compound; space group; system; theory; remark; result
tetragonal BaRh2Ge2; I4/mmm; arsenic-for-germanium substitution, 10% As; BEEF-vdW; -; density of states N(E) averaged over approximately EF ± 0.4 eV 0.415 states/eV per atom
orthorhombic Sr2Cu4AlGe3; C222; nickel-for-copper substitution (site 3 of 3), 1 in 12; HSE12; -; density of states N(E) averaged over approximately EF ± 0.4 eV 0.328 states/eV per atom
cubic Ti6PtIn; Pm-3; -; r²SCAN+D3(BJ)-ATM; -; density of states N(E) averaged over approximately EF ± 0.4 eV 1.107 states/eV per atom
tetragonal TaMnIr2; P4/mmm; iron-for-iridium substitution, 1 in 16; r2SCAN; -; "density of states N(E) averaged over approximately EF ± 0.4 eV 0.548 states/eV per atom; spin polarization ratio near the Fermi energy -30.98 %; total magnetic moment per cell 31.29 μ_B; largest single-site spin moment (m_max) 3.673 μ_B"
Ruddlesden-Popper Sr3Fe2O6; -; -; r²SCAN+rVV10; not the ground state; "density of states N(E) averaged over approximately EF ± 0.4 eV 0.167 states/eV per atom; spin polarization ratio near the Fermi energy -50.65 %; largest single-site spin moment (m_max) 3.718 μ_B"
Mn2CoGe; P4/mmm; -; v2-sregTM; -; "density of states N(E) averaged over approximately EF ± 0.4 eV 0.720 states/eV per atom; spin polarization ratio near the Fermi energy -18.53 %; largest single-site spin moment (m_max) 2.235 μ_B"
monoclinic LaSc2Rh9; C2/m; -; HSE12; -; density of states N(E) averaged over approximately EF ± 0.4 eV 0.561 states/eV per atom
eta2-AlCu; C2/m; indium-for-copper substitution (site 3 of 3), 1 in 15; HSE06; -; density of states N(E) averaged over approximately EF ± 0.4 eV 0.198 states/eV per atom
tetragonal Ti5In11; P4mm; germanium-for-indium substitution (site 6 of 7), 1 in 22; r²SCAN+SOC; -; density of states N(E) averaged over approximately EF ± 0.4 eV 0.501 states/eV per atom
B2 cobalt aluminide; Pm-3m; arsenic-for-aluminum substitution, 12.5% As; r2SCAN; -; "density of states N(E) averaged over approximately EF ± 0.4 eV 0.387 states/eV per atom; spin polarization ratio near the Fermi energy 44.78 %; total magnetic moment per cell 3.748 μ_B; largest single-site spin moment (m_max) 0.585 μ_B"
monoclinic Ti3VC2N2; Cm; -; TM; -; density of states N(E) averaged over approximately EF ± 0.4 eV 0.411 states/eV per atom
rhombohedral Hf8C4N; R-3m; -; r²SCAN+D3(BJ)-ATM; -; density of states N(E) averaged over approximately EF ± 0.4 eV 0.338 states/eV per atom
triclinic MgSc3N; P1; oxygen-for-nitrogen substitution (site 2 of 2), 1 in 6; HSE06; -; density of states N(E) averaged over approximately EF ± 0.4 eV 0.595 states/eV per atom
orthorhombic MoIr2Rh; Cmcm; nickel-for-rhodium substitution, 1 in 8; PBEsol; -; density of states N(E) averaged over approximately EF ± 0.4 eV 0.720 states/eV per atom
Au5In2; C2/c; -; HISS; -; density of states N(E) averaged over approximately EF ± 0.4 eV 0.231 states/eV per atom
tetragonal Pb2CdSnTe4; P4mm; bismuth-for-tellurium substitution (next to 1 Cd, 1 Pb and 4 Sn), 1 in 16; r²SCAN+SOC; -; density of states N(E) averaged over approximately EF ± 0.4 eV 0.206 states/eV per atom